Simulation summary

homogeneous gas-phase protolytic reaction between Ta(NH2)3I2 and NH3 producing Ta(NH2)4I and HI | ωB97X-D3(BJ) | ΔS_rxn at 298 K and 1 bar 0.0 J/(mol K) | ΔZPE_rxn -8.7 kJ mol⁻¹
bimolecular gas-phase abstraction step GeH3 + TiF4 → GeH3F + TiF3 | ωB97X-D3(BJ) | ΔS_rxn at 298 K and 1 bar 17.2 J/(mol K) | ΔZPE_rxn 4.7 kJ mol⁻¹